DFT results

ZnGa3Al12 (P4/mmm, tetragonal) by DFT (r2SCAN) -> ε2^inter(3 eV) 6.7, ε2^inter(5 eV) 1.3
La3Mg7Ag4 (C2/m, monoclinic) by DFT (r2SCAN) -> ε2^inter(3 eV) 5.5, ε2^inter(5 eV) 4.4
Ni5GaB2 (Immm, orthorhombic) by DFT (r2SCAN) -> ε2^inter(3 eV) 11, ε2^inter(5 eV) 10
Hf4CuIn (P4/mmm) by DFT (r2SCAN) -> ε2^inter(0.5 eV) 44, ε2^inter(0.75 eV) 25, ε2^inter(1 eV) 35, ε2^inter(1.25 eV) 30, ε2^inter(1.5 eV) 25, ε2^inter(2 eV) 26